Simulation summary

DFT (PBEsol) run on tetragonal Bi2O2Se (I4/mmm, tetragonal), at p = 10 GPa finished: Hill shear modulus = 55.91 GPa, Young's modulus E in the Hill approximation = 147.4 GPa, C11 = 215.8 GPa, C12 = 126.2 GPa, C13 = 87.06 GPa; vs measured: Bi2O2Se (I4/mmm) at ambient pressure: Young's modulus 59.9 GPa